Computed values

Task: estimate the r²SCAN+rVV10 result for initially bare Ge(100), with buckled dimers (p(2×2)), after adsorbing 4.7 HBr per nm² (1.28 nm² cell) (remark: a rebuilt layer, which a real surface needn't reach; from a provisional projection).
Answer: mean H-Ge ICOHP for added H bonded to 1 Ge -6.00 eV and mean BO(H–Ge) by ICOBI, added H bonded to 1 Ge 0.92